Compound	System	Theory	Remark	ΔE_diss(0 K) [eV]
gas-phase fragmentation [CHFBrI]⁺ (rearranged structure) → Br⁺ + CHFI	-	ωB97M-V//ωB97X-D3(BJ)	not checked against measurements	4.74
gas-phase elimination of atomic fluorine from WHF⁺ yielding WH⁺	-	ωB97M-V//ωB97X-D3(BJ)	not checked against measurements	5.37
the gas-phase dissociation GaEt2Cl⁺ → GaEt2⁺ + Cl	-	ωB97M-V//ωB97X-D3(BJ)	not checked against measurements	1.75
gas-phase dissociation Ge(OH)(dmap)⁺ → Ge(dmap)⁺ + OH	dmap: 1-dimethylamino-2-propoxo	ωB97M-V//ωB97X-D3(BJ)	not checked against measurements	1.98
gas-phase dissociation AlH2Ph⁻ → AlHPh⁻ + H	-	ωB97M-V//ωB97X-D3(BJ)	not checked against measurements	2.75
gas-phase release of a singly charged iodine cation from MoO2ClI⁺ to form MoO2Cl	-	ωB97M-V//ωB97X-D3(BJ)	not checked against measurements; includes a large, rough spin-orbit shift	2.95
gas-phase release of a singly charged fluorine cation from BFI⁺ to form BI	-	ωB97M-V//ωB97X-D3(BJ)	not checked against measurements	15.72
gas-phase dissociation InBr3(thf)⁺ → InBr3 + THF⁺	thf: tetrahydrofuran	ωB97M-V//ωB97X-D3(BJ)	not checked against measurements	1.08
the gas-phase dissociation Cu(acac)(PH3)⁺ → Cu(acac)⁺ + PH3	acac: acetylacetonato	ωB97M-V//ωB97X-D3(BJ)	not checked against measurements; the double hybrid and the other functionals disagree	1.85
gas-phase fragmentation of the RuCl(OH)⁻ anion to Ru(OH)⁻ and atomic chlorine	-	ωB97M-V//ωB97X-D3(BJ)	not checked against measurements; a ground state's spin is unsure	5.40
gas-phase dissociation In(iPr)2⁻ → In(iPr)⁻ + iPr	-	ωB97M-V//ωB97X-D3(BJ)	not checked against measurements	1.92
gas-phase reaction Ge(NH2)⁺ → Ge + NH2⁺	-	ωB97M-V//ωB97X-D3(BJ)	not checked against measurements; an atom's spin-orbit lowering may be too small	7.98
the gas-phase dissociation ReO2Me⁻ → Re(O)Me + O⁻	-	ωB97M-V//ωB97X-D3(BJ)	not checked against measurements	7.40
gas-phase dissociation IrMe3⁺ → IrMe2 + CH3⁺	-	ωB97M-V//ωB97X-D3(BJ)	not checked against measurements	4.82
gas-phase dissociation AlMe2(SMe)⁻ → AlMe(SMe) + CH3⁻	-	ωB97M-V//ωB97X-D3(BJ)	not checked against measurements	3.57
gas-phase dissociation Nb(NtBu)H2⁻ → Nb(NtBu)H + H⁻	-	ωB97M-V//ωB97X-D3(BJ)	not checked against measurements	3.38
gas-phase dissociation Zr(MeCp)2Me(OMe)⁻ → Zr(MeCp)Me(OMe) + MeCp⁻	-	ωB97M-V//ωB97X-D3(BJ)	not checked against measurements; the ion is at best metastable	2.31
gas-phase fragmentation of the HfCl4(NH3)⁻ anion to HfCl3(NH3)⁻ and atomic chlorine	-	ωB97M-V//ωB97X-D3(BJ)	not checked against measurements	5.02
gas-phase elimination of atomic fluorine from CH2FBr⁺ yielding CH2Br⁺	-	ωB97M-V//ωB97X-D3(BJ)	not checked against measurements	2.56
gas-phase dissociation Ta(NtBu)F2⁺ → Ta(NtBu)F + F⁺	-	ωB97M-V//ωB97X-D3(BJ)	not checked against measurements; spin-contaminated	16.11
the gas-phase dissociation BH(NMe2)⁺ → BH⁺ + NMe2	-	ωB97M-V//ωB97X-D3(BJ)	not checked against measurements	8.07
the gas-phase dissociation Ir(iPr-amd)(CO)⁻ → Ir(CO) + iPr-amd⁻	iPr-amd: N,N'-diisopropylacetamidinato	ωB97M-V//ωB97X-D3(BJ)	not checked against measurements	2.89
gas-phase fragmentation [Rh(CO)(NO)]⁺ → [Rh(NO)]⁺ + CO	-	ωB97M-V//ωB97X-D3(BJ)	not checked against measurements; unsure, as CCSD(T) disagrees; the double hybrid and the other functionals disagree	1.36
gas-phase dissociation SiF3(hfac)⁺ (rearranged) → SiF2(hfac)⁺ + F	hfac: hexafluoroacetylacetonato	ωB97M-V//ωB97X-D3(BJ)	not checked against measurements	1.98
gas-phase reaction RhI⁻ → Rh⁻ + I	-	ωB97M-V//ωB97X-D3(BJ)	not checked against measurements; includes a large, rough spin-orbit shift; an atom's spin-orbit lowering may be too small	3.41
the gas-phase dissociation RhCl(NH2)⁻ → Rh(NH2)⁻ + Cl	-	ωB97M-V//ωB97X-D3(BJ)	not checked against measurements; spin-contaminated	5.10
gas-phase dissociation SiCpF2⁻ (rearranged) → SiCpF + F⁻	-	ωB97M-V//ωB97X-D3(BJ)	not checked against measurements	3.16
Br⁻ + SiBr dissociation channel of isolated SiBr2⁻	-	ωB97M-V//ωB97X-D3(BJ)	not checked against measurements	1.82
gas-phase dissociation AuMe(PMe3)⁺ → AuMe + PMe3⁺	-	ωB97M-V//ωB97X-D3(BJ)	not checked against measurements	2.07
gas-phase dissociation Ru(allyl)I(CO)2⁻ → Ru(allyl)I(CO)⁻ + CO	-	ωB97M-V//ωB97X-D3(BJ)	not checked against measurements	1.32
gas-phase dissociation AlMe2(OSiH3)⁻ → AlMe2 + SiH3O⁻	-	ωB97M-V//ωB97X-D3(BJ)	not checked against measurements	2.78
gas-phase fragmentation of the PBr2⁻ anion to PBr⁻ and atomic bromine	-	ωB97M-V//ωB97X-D3(BJ)	not checked against measurements	3.20